Computed values

With r2SCAN meta-GGA, we obtain for Y2Zr4Pt5Rh (I4/mmm, No. 139) a bulk modulus of 139 GPa.
Calculations on ordered In0.5Al2.5N2As (R3, No. 146) with DFT (PBEsol) yield a bulk modulus of 103 GPa.
With DFT (PBEsol), we obtain for LaPdNi4 (Cmmm, No. 65) a bulk modulus of 152 GPa.
With PET-OMat-S (machine-learned potential), we obtain for SrPdH2 (R-3m) a bulk modulus of 35 GPa.